{"compound": "KCr5Te6Se2", "space_group": "C2/m", "method": "r²SCAN+rVV10", "states at Fermi level with spin-orbit coupling [per eV per atom]": 0.21}
{"compound": "TbSb2 (terbium diantimonide)", "space_group": "Cmce", "method": "r²SCAN+rVV10", "states at Fermi level with spin-orbit coupling [per eV per atom]": 0.24}
{"compound": "Rh5SnGe", "space_group": "P4/mmm", "method": "r²SCAN", "states at Fermi level with spin-orbit coupling [per eV per atom]": 0.79}
{"compound": "U2Ta3Ge4", "space_group": "Pnma", "method": "r²SCAN", "states at Fermi level with spin-orbit coupling [per eV per atom]": 0.67}
{"compound": "AgPdSnSe4", "space_group": "Imma", "method": "r²SCAN", "states at Fermi level with spin-orbit coupling [per eV per atom]": 0.34}
{"compound": "LaIr5P2", "space_group": "Immm", "method": "r²SCAN", "states at Fermi level with spin-orbit coupling [per eV per atom]": 0.42, "cohesive energy with spin-orbit coupling [eV/atom]": 6.03}
{"compound": "Zr2Sn", "space_group": "P4/nmm", "method": "r²SCAN", "states at Fermi level with spin-orbit coupling [per eV per atom]": 0.60}
{"compound": "ZrNi4Pt", "space_group": "F-43m", "method": "r²SCAN", "states at Fermi level with spin-orbit coupling [per eV per atom]": 0.69, "cohesive energy with spin-orbit coupling [eV/atom]": 5.33}
{"compound": "HfPd8Zn2", "space_group": "C2/m", "method": "r²SCAN", "states at Fermi level with spin-orbit coupling [per eV per atom]": 0.51}
{"compound": "YbRhAl", "space_group": "Pnma", "method": "r²SCAN", "states at Fermi level with spin-orbit coupling [per eV per atom]": 1.61}
{"compound": "MnTaS4", "space_group": "Pmn21", "method": "r²SCAN+rVV10", "states at Fermi level with spin-orbit coupling [per eV per atom]": 0.31, "cohesive energy with spin-orbit coupling [eV/atom]": 4.91}
{"compound": "Ra2AmReO6", "space_group": "Fm-3m", "method": "r²SCAN", "states at Fermi level with spin-orbit coupling [per eV per atom]": 0.29}